Calculated properties

Al3CoNiPtZr3 in P3, trigonal, neutral point defect Co_i, 27 atoms per supercell, pure elements as reference | PET-OMat-S (machine-learned potential) | E_form: 2.2 eV
Br2Cl4Rb2Ru(100) surface in I4/mmm, tetragonal, 3.6 Å thick layer | r2SCAN | mean distance to the closest neighbouring atom: 2.595 angstrom | z_max − z_min of the slab's atomic positions: 3.316 angstrom | minimum interatomic distance: 2.343 angstrom
BaHO2V in P4/mmm, tetragonal, neutral point defect O_i, periodic cell with 30 atoms | r2SCAN | density of electronic states g(E) within roughly 0.4 eV on either side of the Fermi level: 0.253 states/eV per atom | spin polarization ratio near the Fermi energy: 99.97 % | total spin moment per cell: 12 μB | maximum local spin moment: 1.576 μB
ordered Sc0.8Ga0.2N in Immm, orthorhombic | r2SCAN | harmonic mean of the directional hole effective masses: 0.422 m₀
ordered Al1.5Ga2.5C3 in Pm, monoclinic | r2SCAN | spectral reflectance at 589 nm: 28.61 % | refractive index at a wavelength of 589 nm: 3.300 | k (589 nm): 0.045 | refractive index at a wavelength of 193 nm: 2.451 | k (193 nm): 1.987
Co2NiTa, (0001) thin film, thickness t ≈ 12 Å (ordered-cell indices), Ru substitution at the outermost Co sites | HSE06 | vacuum work function: 5.4 eV
ordered W0.5Mo0.5Rh in Pmm2, orthorhombic, neutral point defect W_Rh (site 2 of 2), 32 atoms per supercell, pure elements as reference | PBEsol | E_form: 1.7 eV
Pd8Ta in I4/mmm, tetragonal | PBEsol (remark: without LO-TO splitting) | highest optical phonon frequency at Γ: 219 cm-1
GeLa4PTe2 in P2/m, monoclinic, neutral point defect Te_P, 32 atoms per supercell, pure elements as reference | PBEsol | E_form: 0.0 eV
Ge3Sb2Se2Te4 in Cm, monoclinic, neutral point defect Se_Sb (site 2 of 2), periodic cell with 33 atoms | SG4 | theoretical energy gap between occupied and unoccupied states: 0.000 eV
CoPt2Ni3 in Cm, (010) surface, 7.9 Å film | LDA | density of electronic states g(E) within roughly 0.2 eV on either side of the Fermi level: 1.585 states/eV per atom | spin polarization ratio near the Fermi energy: -72.07 % | maximum local spin moment: 2.010 μB
Mn6Co5Ni in Immm, (001) surface, 12.0 Å film | HSE06 (remark: doubtful: it includes the strain energy of another functional's geometry) | surface energy σ: 1.2 J m⁻²
CHf3N3Zr in Pm-3m, cubic, neutral point defect V_N, 32 atoms per supercell, pure elements as reference | PBEsol | E_form: 3.8 eV
ordered LaCd0.5Zn0.5AsO in P-4m2, tetragonal, neutral point defect F_i, 32 atoms per supercell, pure elements as reference | PBEsol (remark: doubtful: the cell, or its vacuum, may be too small for this result) | E_form: -2.2 eV
Ca2NiPt3Si4 in P-4m2, tetragonal, neutral point defect Si_i, 30 atoms per supercell, pure elements as reference | r2SCAN | E_form: 1.6 eV
Pd5Si2Y2 in P4/mmm, tetragonal, neutral point defect Ar_i, 36 atoms per supercell, pure elements as reference | r²SCAN+SOC | E_form: 7.8 eV